DFT results

crystal; symmetry; system; functional; result
LiLa2VO6; P-1; 300 K; DFT-r2SCAN; "median mean free path Λ of thermal energy carriers 21 nm; v_median of heat-carrying phonons 2.7 km/s; median phonon lifetime (heat-carrying modes) 6.9 ps"
Sc2O3; R-3c; at 300 K; DFT-r2SCAN; "phonon thermal conductivity in the a direction inside one 100 nm grain 9.5 W/m-K; b-axis lattice thermal conductivity of a single 100 nm grain 9.5 W/m-K; intragrain lattice thermal conductivity along c for a grain size of 100 nm 8.9 W/m-K"
orthorhombic LaCrO3; -; 300 K; r²SCAN+U; "cubic force at classical thermal amplitudes (% of harmonic) 13; percent 4-phonon contribution to τ⁻¹ of heat-carrying phonons 6; Wigner coherence term as a percentage of total κL 7"
orthorhombic Y2TiO5; Pnma; conduction-band electrons; r²SCAN + spin-orbit coupling; "Seebeck coefficient at 900 K and a carrier concentration of 1e+18 cm⁻³ -755 μV K⁻¹; Seebeck coefficient at 900 K and a carrier concentration of 1e+19 cm⁻³ -557 μV K⁻¹; Seebeck coefficient at 900 K and a carrier concentration of 1e+20 cm⁻³ -359 μV K⁻¹; Seebeck coefficient at 900 K and a carrier concentration of 1e+21 cm⁻³ -164 μV K⁻¹"
LiTa3O8; C2/c; Li 1s core level, reference: lithium, in space group 229; DFT-r2SCAN; "VBM-referenced binding energy (BE) 52.84 eV; core-electron binding energy shift (ΔCEBE) -1.86 eV; initial-state CLS -4.39 eV; screening contribution to the core-level shift 2.52 eV"
gamma-CuMoO4; -; 600 K; DFT-r2SCAN; "upper cut-off frequency enclosing 50% of the integrated spectral thermal conductivity κ(ω) for 100 nm grains 53 1/cm; upper cut-off frequency enclosing 90% of the integrated spectral thermal conductivity κ(ω) for 100 nm grains 310 1/cm"
NbP; P-6m2; -; DFT-r2SCAN; "(1/ρ)(dρ/dT) at room temperature 0.42 % per K; ρ(77 K) 1.8 μΩ-cm; ρ_wire (8 nm, 300 K, best of three axes) 36 μΩ-cm; current-weighted electron mean free path at room temperature 20 nm; τ_Drude (300 K) 44 fs; κel at room temperature from the Wiedemann–Franz relation 32 W/m-K"
rutile GeO2; -; conduction-band electrons; HSE06 + spin-orbit coupling; "peak τ-scaled power factor σS²/τ at room temperature 2.2 ×10¹⁰ W/(m K² s); peak τ-scaled power factor σS²/τ at 600 K 6.1 ×10¹⁰ W/(m K² s); peak τ-scaled power factor σS²/τ at 900 K 11 ×10¹⁰ W/(m K² s)"